Q: What does DFT-LDA give for the (11-20) AsGaInN surface [R3m] (3.8 Å film)?
A: The electron affinity (EA) is 3.84 eV.

Task: estimate the SCAN result for a 2D sheet of ordered SnSe1.25S0.75 [Cm] (1 layer) (remark: doubtful).
Answer: electron affinity (EA) 5.40 eV

Task: estimate the PBE0@PBE result for the (010) surface of InGa2AlP4 [Cm] (5.9 Å film).
Answer: electron affinity (EA) 4.34 eV

Task: estimate the HSE06 hybrid DFT result for the (001) elemental silicon-III surface (13.3 Å film, hydrogen-capped).
Answer: electron affinity (EA) 4.02 eV

Q: What does rev-vdW-DF2 give for a 2D sheet of ordered SnS0.5Se1.5 [Pc] (2 layers) (remark: doubtful)?
A: The electron affinity (EA) is 5.45 eV.

Task: estimate the HSE06@PBE result for the (11-20) CdPbSeTe surface [R3m] (4.4 Å film).
Answer: electron affinity (EA) 2.99 eV

Q: What does PBE0@PBE give for the (11-20) ordered AlP0.5As0.5 surface [R3m] (5.9 Å film)?
A: The electron affinity (EA) is 4.64 eV.

Q: What does PBE+U give for the (11-20) surface of O3-NaCoO2 [R-3m] (5.8 Å film)?
A: The electron affinity (EA) is 2.66 eV.

Q: What does DFT (PBEsol) give for a 2D sheet of As2Bi2Se3Te3 (remark: doubtful)?
A: The electron affinity (EA) is 4.88 eV.

Q: What does optB88-vdW give for a 2D sheet of MoSe3TeW [Pmn2_1] (2 layers) (remark: doubtful)?
A: The electron affinity (EA) is 4.56 eV.

Q: What does r²SCAN+D3(BJ) give for a 2D sheet of monoclinic germanium monophosphide (2 layers)?
A: The electron affinity (EA) is 4.05 eV.

Q: What does PBE0@PBE give for a sheet of Sb2Se3 [Pnma] (2 layers)?
A: The electron affinity (EA) is 3.77 eV.
Experimentally, Sb2Se3 (Pnma) has an electron affinity of 4.15 eV.